First-principles data

At the HSEsol level, an indium atom occupying a calcium lattice site (site 1 of 3) in Ca5 Mg1 S6 (space group C2/m, #12) (20% In doping) shows a calculated widest gap near the Fermi level of 1.595 eV, a calculated gap between filled and empty levels of 0.238 eV, a net spin moment of the cell of 1 μB and a largest spin moment on one atom of 0.349 μB.

According to HSE06, a vanadium atom occupying a hafnium lattice site in Hf1 N2 Sc1 (space group P4/mmm, #123) (sublattice concentration 1/8) (remark: doubtful) has a substitution energy of 0.8 eV.